Calculated properties

formula  symmetry  case  method  remark  result
CaAgCuSi₂  -  film with its surfaces parallel to the (100) planes, roughly 8 angstroms thick  optB88-vdW  -  density of states within about 0.2 eV of the Fermi level 0.345 states/eV per atom
YScInN3  Imm2  neutral Sc-on-Y antisite, 30-atom cell, from the pure elements  LDA  doubtful: it includes the strain energy of another functional's geometry  formation energy -0.16 eV